DFT results

We ran rev-vdW-DF2 on PdPt4 (space group R-3m) and found that its density of states within about 0.2 eV of the Fermi level is 1.872 states/eV per atom.
We ran PBE on Ga4PtRhLi2 (space group R-3m) (+2% biaxial strain in the (0001) plane, other dimensions held) and found that its density of states within about 0.2 eV of the Fermi level is 0.328 states/eV per atom, its energy relative to the unstrained cell is 8.264 meV/atom and its mean in-plane stress, positive in tension is 4.466 GPa.